{"compound": "monoclinic GaAl", "space_group": "Cm, no. 8", "method": "HSE06 hybrid DFT", "calculated bandgap [eV]": 0.00}
{"compound": "Rb3InP2", "space_group": "Ibam", "method": "GGA-PBEsol", "transverse sound velocity vt of the polycrystalline aggregate [km s⁻¹]": 1.654, "ΘD (elastic) [K]": 169.7}
{"compound": "tetragonal V₂SiO₅", "space_group": "I4₁/amd, no. 141", "system": "-4.5% strain along the [001] axis, no transverse cell relaxation", "method": "GGA-PBEsol", "lowest optical phonon frequency at Γ (imaginary shown as negative) [cm^-1]": 64.65}
{"compound": "trigonal SnTi₂O₆", "space_group": "P3̄1m, no. 162", "method": "GGA-PBEsol", "incompressibility [GPa]": 210}
{"compound": "tetragonal Ga₃MgBa", "space_group": "I4̄m2, no. 119", "method": "HSE06 hybrid DFT", "heat of formation [eV/atom]": -0.43}
{"compound": "cubic Ba₂As", "space_group": "Fm3̄m, no. 225", "method": "r2SCAN meta-GGA", "heat of formation [eV/atom]": -1.11}
{"compound": "cubic Cs₂PoBr₆", "space_group": "Fm3̄m, no. 225", "method": "r2SCAN meta-GGA", "ε∞ (isotropic average)": 3.555, "n∞ (orientational average)": 1.886, "birefringence n∥ − n⊥ relative to the optic axis": 0.000}
{"compound": "orthorhombic AgScBaS₂Te", "space_group": "Cmcm, no. 63", "method": "GGA-PBEsol", "remark": "doubtful: the gap is so narrow that the bands may be inverted", "conduction-band effective mass [m₀]": 0.82}
{"compound": "orthorhombic LiH₂I", "space_group": "Pmmn, no. 59", "method": "rVV10", "remark": "doubtful", "hole effective mass (harmonic mean over directions) [m₀]": 0.732}
{"compound": "2H delafossite silver aluminium oxide", "method": "r2SCAN meta-GGA", "average κL at 300 K [W/(m·K)]": 43.65, "κL (⊥ c, 300 K) [W/(m·K)]": 46.88, "phonon thermal conductivity along the c-axis at 300 K [W/(m·K)]": 37.19, "average κL at 300 K (isotopically pure) [W/(m·K)]": 44.22}
{"compound": "tetragonal NiRh", "space_group": "P4/mmm, no. 123", "method": "GGA-PBEsol", "average volume per atom [Å3/atom]": 12.0}
{"compound": "orthorhombic GaNi₄Y", "space_group": "Cmmm, no. 65", "system": "keeping the YNi₄Si lattice", "method": "HISS", "density of states within about 0.2 eV of the Fermi energy [states/eV per atom]": 0.266}
{"compound": "Mg4YSc3Ir2", "space_group": "Amm2", "method": "r2SCAN meta-GGA", "remark": "without LO-TO splitting", "highest phonon wavenumber at q = 0 (without LO–TO splitting) [cm^-1]": 262}
{"compound": "rhombohedral Cd₃Mg₂S₃Se₂", "space_group": "R3m, no. 160", "system": "biaxially strained by +1.5% in the (0001) plane", "method": "HSE03", "calculated smallest direct gap [eV]": 1.775}
{"compound": "orthorhombic In₂ScLuN₄", "space_group": "Cmmm, no. 65", "method": "TM", "remark": "doubtful: the gap is so narrow that the bands may be inverted", "conduction-band effective mass [m₀]": 0.06}
{"compound": "orthorhombic Al₅Ti₃", "space_group": "Pmmm, no. 47", "method": "HSE06 hybrid DFT", "density of states within about 0.2 eV of the Fermi energy [states/eV per atom]": 0.427}
{"compound": "rhombohedral Al₃PdZr₂", "space_group": "R3̄m, no. 166", "method": "AM05", "average volume per atom [Å3/atom]": 17.0}
{"compound": "trigonal Ta₂K₂SeS₃", "space_group": "P3m1, no. 156", "method": "SCAN+rVV10", "conduction-band effective mass [m₀]": 0.77}
{"compound": "Ba3SnS4", "space_group": "Pmm2", "system": "at 6 GPa", "method": "HSE06 hybrid DFT", "average volume per atom [Å3/atom]": 26.8}
{"compound": "orthorhombic AgCs₄I₃", "space_group": "Cmmm, no. 65", "system": "P = 2 GPa", "method": "GGA-PBEsol", "average volume per atom [Å3/atom]": 47.2}
{"compound": "Zn7S2Se2Te3", "space_group": "R3m", "method": "PET-OMat-S (machine-learned potential)", "heat of formation [eV/atom]": -0.59}
{"compound": "orthorhombic Cr₃MnW₂", "space_group": "Amm2, no. 38", "method": "GGA-PBEsol", "average volume per atom [Å3/atom]": 12.6}
{"compound": "CsRbLiAlH6", "space_group": "P3m1", "method": "r2SCAN meta-GGA", "average volume per atom [Å3/atom]": 15.5}
{"compound": "rhombohedral Al₂ScCNO", "space_group": "R3̄m, no. 166", "system": "+3% strain along the [112̄0] axis, no transverse cell relaxation", "method": "HSE06 hybrid DFT", "calculated smallest direct gap [eV]": 1.875, "strain energy [meV atom⁻¹]": 11.74, "uniaxial stress (+ tensile, − compressive) [GPa]": 11.02}